Calculated properties

Rh(100) with subsurface interstitial O (most favorable subsurface site in the 2.15–4.3 Å depth range for the most weakly adsorbed atom at a coverage of 5.2 O atoms per nm² (3 per supercell), the rest left on the surface) was studied in BEEF-vdW on rescaled rev-vdW-DF2 geometries (remark: the same calculation in rev-vdW-DF2 missed its lab check on pure metals; metastable, as a structure with another adatom moved lies lower), where its energy relative to O on the surface equals 3.09 eV.